According to revTPSS, an ultrathin sheet of stannous oxide (SnO) in Pmn21, #31 (1L) has an ionization potential of 5.5 eV. Measurements on SnO (P4/nmm) find an ionisation energy of 4.65 eV (film, p-type, measured in air, photoelectron spectroscopy in air).

At the PBE+D3(BJ) level, an ultrathin sheet of Janus SnSSe (1L) shows a cleavage energy of 0.3 J m-2.

According to LAK, ordered Hg0.5Zn0.5S in R3m, #160 (remark: doubtful: it includes the strain energy of another functional's geometry) has a heat of formation of -0.5 eV per atom.

According to LDA, a Sc2PtZn(110) slab in Fm-3m, #225 (4.6 Å thick layer) has an electronic DOS in a window of about ±0.2 eV centered on the Fermi energy of 1.137 states/eV per atom.